{"compound": "BN", "space_group": "F-43m", "system": "Be on B's site next to a vacancy of N, charge -1, spin 1/2, about Cs symmetry, nucleus: B with 4 N at 1.56 to 1.57 Å, 2.5 Å from the atom with the most spin", "method": "r²SCAN on HSE06 geometries", "remark": "in a test radical the isotropic part was over 25% off the all-electron value", "isotropic component of the boron-11 hyperfine interaction [MHz]": 13.8, "b(¹¹B) (A∥ = a + 2b) [MHz]": 1.22}